Ba2 Ca1 O6 Ru1 (space group No. 87) / HSE12s (remark: not the ground state) / total magnetic moment per atom 0.2 μB per atom
Co1 Mn1 (space group No. 221) / DFT-LDA / total magnetic moment per atom 2.0 μB per atom
Cs2 F1 I3 V1 (space group No. 71), +3% [010] uniaxial strain / HSE06 hybrid DFT / total magnetic moment per atom 0.4 μB per atom
Al2 F6 Mo1 Na1 (space group No. 225), same cell size and shape as NaMoTl$_2$F$_6$ / r2SCAN meta-GGA / total magnetic moment per atom 0.3 μB per atom